B2GP-PLYP-D3(BJ)//ωB97X-D3(BJ) predicts that gaseous AlCl2(dmp) (name: dichloro(3-dimethylaminopropyl)aluminium) (remark: not checked against measurements) has a vertical ionization energy of 9.45 eV and an adiabatic ionization potential of 8.31 eV.
RPBE//rev-vdW-DF2 predicts that the reaction Al(C2H5)2F* → Al(C2H5)F* + C2H5* on Al-terminated Al3Ta(110) has an activation energy from the adsorbed reactant of 0.03 eV and a TS energy vs. gas-phase reactant of -0.64 eV.
r2SCAN+rVV10 predicts that the reaction O-SiH(NMe2)2* + H2O + H2O → O-SiH(NMe2)(OH)* + HNMe2 + H2O (co-reactant's ligand exchange; following O-H* + SiH(NMe2)3 → O-SiH(NMe2)2* + HNMe2; the grafted Si is bonded to one O of the surface) on α-cristobalite SiO2(101) terminated by 4.9 non-geminal single silanol groups per nm² (1.63 nm² cell) has a lower bound on the imaginary frequency of the transition state of 68 cm⁻¹.
r2SCAN predicts that N on O's site in β-Ga2O3 (C2/m) (charge +2, at a 3-fold site of O, C1 symmetry, atom: the defect's N, with 1 O and 2 Ga as neighbours) has a largest eigenvalue of the on-site force-constant matrix (all other atoms held fixed) of 36.2 eV/Å², an intermediate principal value of the onsite force-constant tensor Φ_ii (all other atoms clamped) of 22.0 eV/Å² and an on-site force constant along the softest direction (all other atoms fixed) of 6.86 eV/Å².